Computed values

At the PET-OMAD-S (machine-learned potential) level, rhombohedral PdHfO₃ (R3̄, #148) (+3% uniaxial strain along [0001], other dimensions held) shows an energy difference ΔE with respect to the unstrained lattice of 5.415 meV/atom and a uniaxial stress σ (positive in tension) of 4.653 GPa. According to PBE, orthorhombic gallium vanadate (GaVO₄) (Pmc2₁, #26) (-2% biaxial strain in the (001) plane) has an energy difference ΔE with respect to the unstrained lattice of 6.373 meV/atom and a direction-averaged in-plane stress σip (positive for tension) of -4.269 GPa. According to PET-OMat-S (machine-learned potential), B31 nickel monosilicide (-0.8% biaxial strain in the (001) plane) has an energy difference ΔE with respect to the unstrained lattice of 1.286 meV/atom and a direction-averaged in-plane stress σip (positive for tension) of -2.165 GPa. According to PBE, rhombohedral Y₂ScAlN₄ (R3̄m, #166) (+1.5% biaxial strain in the (10-10) plane) has an energy difference ΔE with respect to the unstrained lattice of 5.638 meV/atom and a direction-averaged in-plane stress σip (positive for tension) of 4.731 GPa. At the PBE level, HfZr3O8 (Pmm2) (+1% biaxial strain in the (010) plane) shows an energy difference ΔE with respect to the unstrained lattice of 1.638 meV/atom and a direction-averaged in-plane stress σip (positive for tension) of 2.225 GPa. According to GFN1-xTB (tight binding), tetragonal In₂PAs (I4̄2d, #122) (+2.4% biaxial strain in the (100) plane, other dimensions held) has an energy difference ΔE with respect to the unstrained lattice of 11.84 meV/atom and a direction-averaged in-plane stress σip (positive for tension) of 2.746 GPa. According to PET-OMat-S+D3(BJ) (machine-learned potential), In4Ga2P3As3 (Cm) (+3% biaxial strain in the (001) plane, other dimensions held) has an energy difference ΔE with respect to the unstrained lattice of 19.95 meV/atom and a direction-averaged in-plane stress σip (positive for tension) of 3.948 GPa. According to PBEsol, BiSb (R3m) (+3% uniaxial strain along [0001]) has an energy difference ΔE with respect to the unstrained lattice of 2.802 meV/atom and a uniaxial stress σ (positive in tension) of 0.848 GPa. According to SevenNet-l3i5+D3(BJ) (machine-learned potential), AlAsO4 (P3121) (+3% biaxial strain in the (0001) plane) has an energy difference ΔE with respect to the unstrained lattice of 4.683 meV/atom and a direction-averaged in-plane stress σip (positive for tension) of 1.731 GPa. According to PBEsol, tetragonal PtCu₃Al₄ (P4/mmm, #123) (+3% biaxial strain in the (001) plane) (remark: doubtful) has an energy difference ΔE with respect to the unstrained lattice of 8.154 meV/atom. At the CHGNet 0.3.0 (machine-learned potential) level, rhombohedral InGaSc₂N₄ (R3m, #160) (-3% biaxial strain in the (0001) plane) shows an energy difference ΔE with respect to the unstrained lattice of 15.22 meV/atom and a direction-averaged in-plane stress σip (positive for tension) of -5.688 GPa. At the PET-OMat-S (machine-learned potential) level, monoclinic ScGaAl₆N₈ (C2/m, #12) (+1.5% biaxial strain in the (100) plane, other dimensions held) shows an energy difference ΔE with respect to the unstrained lattice of 6.357 meV/atom and a direction-averaged in-plane stress σip (positive for tension) of 7.144 GPa. According to rev-vdW-DF2, orthorhombic PHF₂ (P2₁2₁2₁, #19) (-2.25% biaxial strain in the (001) plane) has an energy difference ΔE with respect to the unstrained lattice of 1.159 meV/atom and a direction-averaged in-plane stress σip (positive for tension) of -0.614 GPa. At the PBEsol level, In2Ga3As5 (C2) (-2.4% uniaxial strain along [100]) shows an energy difference ΔE with respect to the unstrained lattice of 3.572 meV/atom and a uniaxial stress σ (positive in tension) of -1.859 GPa. According to GFN1-xTB (tight binding), monoclinic In₂GaAlN₄ (Pc, #7) (+1.6% biaxial strain in the (001) plane) has an energy difference ΔE with respect to the unstrained lattice of 3.916 meV/atom and a direction-averaged in-plane stress σip (positive for tension) of 2.611 GPa. At the optB88-vdW level, monoclinic Al₆AsP₂Sb₃ (Cm, #8) (-1.6% uniaxial strain along [001]) (remark: doubtful: it includes the strain energy of another functional's geometry) shows an energy difference ΔE with respect to the unstrained lattice of 2.012 meV/atom.